First-principles data

lutetium tantalate (LuTaO4) (P2_1/c), neutral missing Lu atom, 48 atoms per supercell, pure elements as reference / DFT-PBEsol / energy of formation 14.10 eV
In7AlP8 (Fmm2), neutral O interstitial, 32-atom cell, from the pure elements / WC (remark: doubtful: it includes the strain energy of another functional's geometry) / energy of formation -2.17 eV
TaNbAsP (Pc), neutral Nb-on-Ta antisite defect (site 2 of 2), 32 atoms per supercell, pure elements as reference / OFR2 (remark: doubtful: it includes the strain energy of another functional's geometry) / energy of formation -0.27 eV
La2Ag3CuSn4 (P-4m2), neutral Sn vacancy (site 3 of 3), 30-atom cell, from the pure elements / mBEEF (remark: doubtful: it includes the strain energy of another functional's geometry) / energy of formation 1.62 eV
Ga7P2As2Sb3 (Cm), neutral missing Sb atom (site 1 of 3), 42 atoms per supercell, pure elements as reference / r2SCAN+D4 (remark: doubtful) / energy of formation 2.25 eV
Y8P3S4 (C2/m), neutral Y vacancy (next to 3 P and 3 S), 30-atom cell, from the pure elements / DFT (LDA) (remark: doubtful: it includes the strain energy of another functional's geometry) / energy of formation 4.13 eV
NaSr4B3N6 (Im-3m), neutral missing Sr atom, 28 atoms per supercell, pure elements as reference / DFT-PBEsol / energy of formation 6.49 eV
CsKPdH4 (I-4m2), neutral H vacancy, 56-atom cell, from the pure elements / DFT-PBEsol / energy of formation 1.26 eV